Simulation summary

compound & symmetry & method & shear modulus [GPa] & Young modulus [GPa] \\
\hline
fergusonite lutetium niobate & #15 & DFT-r2SCAN & 65 & 172 \\
monoclinic KLuMnWO6 & #4 & r2SCAN+U & 47 & 119 \\
orthorhombic Zr4BN3 & #63 & DFT-r2SCAN & 148 & 368 \\
Pr2Hf2O7 & Fd-3m & DFT-r2SCAN & 99 & 250 \\
orthorhombic VW4Mo4 & #69 & DFT-r2SCAN & 137 & 354 \\
orthorhombic V3C2 & #63 & DFT-r2SCAN & 173 & 433 \\
hexagonal Ho2In & #194 & DFT-r2SCAN & 32 & 81 \\
orthorhombic BaLaAuS3 & #63 & r2SCAN+rVV10 & 25 & 65 \\
tetragonal Gd2Hg & #139 & r2SCAN+rVV10 & 31 & 79 \\
cubic ZrTaBe4 & #216 & DFT-r2SCAN & 104 & 248 \\
orthorhombic CsLaMgTe3 & #63 & r2SCAN+rVV10 & 11 & 28 \\
triclinic Cr6O11 & #2 & r2SCAN+U & 115 & 295 \\
FeOCl-type titanium nitride bromide & - & r2SCAN+D4 & 32 & 78 \\
trigonal TiNbFe4 & #164 & DFT-r2SCAN & 91 & 228 \\
Zr2AlC MAX phase & P63/mmc & DFT-PBEsol & 96 & 233 \\
monoclinic GdICl2 & #12 & r2SCAN+rVV10 & 5 & 14 \\